At the BLYP level, the (100) facet of monoclinic CaSc₂Zn₉ (#12) (slab thickness = 8.5 Å) shows an E_vac − EF of 2.98 eV.
At the rVV10 level, a nanosheet of tetragonal V₂S (#129) (1 layer thick) shows a density of states within about 0.2 eV of the Fermi energy of 0.851 states/eV per atom.
According to SevenNet-0 (machine-learned potential), trigonal HfNb₂Ir₉ (#164) has a cell volume per atom of 15.3 Å³/atom.
At the DFT-r2SCAN level, the (110) facet of Heusler TaCo₂Al (slab thickness = 6.2 Å) shows an E_vac − EF of 4.58 eV.
At the HSEsol level, a neutral Ca interstitial (Caᵢ) in tetragonal Ca₂Zn₃Ga₄Al (#115) (simulation box of 30 atoms) shows a density of states within about 0.4 eV of the Fermi energy of 0.198 states/eV per atom.
According to DFT (LDA), the (100) facet of monoclinic K₂CdSnS₄ (#5) (slab thickness = 17.7 Å) has an electron affinity of 4.03 eV.
At the DFT-r2SCAN level, the (100) facet of tetragonal Ba₄SbTe₂Br (#139) (slab thickness = 13.8 Å) shows a surface formation energy of 0.30 J/m^2.
According to r²SCAN+SOC, the (100) facet of tetragonal Y₄SiGeS₂ (#119) (slab thickness = 5.6 Å) has a density of states within about 0.2 eV of the Fermi energy of 0.051 states/eV per atom.
At the r²SCAN+rVV10 level, rhombohedral AuOCl (#148) shows a theoretical largest gap near EF of 1.252 eV and a theoretical occupied-unoccupied gap of 1.252 eV.
At the WC level, a Zn atom occupying a Ga lattice site (Zn_Ga) (site 1 of 3) in monoclinic Ca₃Ga₅ (#11) (1 of 20 replaced) shows a density of states within about 0.4 eV of the Fermi energy of 0.335 states/eV per atom.
At the DFT-HSE06 level, a Pb atom occupying a Li lattice site (Pb_Li) in rhombohedral ordered Cs₁.₅Li₁.₅As (#166) (1 of 12 replaced) (remark: doubtful) shows a theoretical largest gap near EF of 0.858 eV.
At the DFT-PBEsol level, the (101̄1) facet of rhombohedral Fe₃GaAl (#166) (slab thickness = 4.2 Å) shows an E_vac − EF of 4.48 eV.
At the PBEsol+DMFT level, Ti2ZrMoSe7Te (Pm) shows a largest lasting magnetic moment of any d shell in the paramagnetic regime of 0.781 μB, a largest instantaneous d-electron local moment of 1.984 μB and a mass enhancement factor of 1.448.
According to DFT-r2SCAN, the (100) facet of orthorhombic ordered AlAs₀.₂Sb₀.₈ (#44) (slab thickness = 8.6 Å) has an electron affinity of 4.08 eV.
At the DFT-HSE06 level, an As atom occupying an O lattice site (As_O) (site 2 of 4) in triclinic Cs₂Li₂TiO₄ (#2) (1 of 16 replaced) (remark: doubtful: it relaxed to a cell whose proportions differ from the given one's by over 8%) shows a ΔE_sub of 4.73 eV.
At the DFT-HSE06 level, a neutral Sn vacancy (V_Sn) in tetragonal Ag₆SnSb (#123) (simulation box of 32 atoms) shows a density of states within about 0.4 eV of the Fermi energy of 0.255 states/eV per atom.